DFT results

4H-SiC, C-site B paired with C-site O, 4H polytype, charge +1, Cs symmetry, atom: the defect's B, with 4 Si as neighbours / r2SCAN / on-site IFC along the stiffest principal axis (rest of the lattice fixed): 31.7 eV/Å² / on-site force constant along the intermediate principal axis (all other atoms fixed): 27.7 eV/Å² / on-site force constant along the softest direction (all other atoms fixed): 21.2 eV/Å²
diamond cubic Si (Fd3̄m), vacancy paired with interstitial F, charge -1, Cs symmetry, atom: the defect's F, with 1 Si as neighbours / r2SCAN (remark: the ground state's spin is unsure) / on-site IFC along the stiffest principal axis (rest of the lattice fixed): 26.6 eV/Å² / on-site force constant along the intermediate principal axis (all other atoms fixed): 1.37 eV/Å² / on-site force constant along the softest direction (all other atoms fixed): 1.33 eV/Å²